Calculated properties

ordered HgS₀.₈Se₀.₂ (I4̄m2, no. 119) / PBEsol / energy of formation -0.18 eV per atom
ScInN2 (P4/mmm) / PBEsol / energy of formation -0.88 eV per atom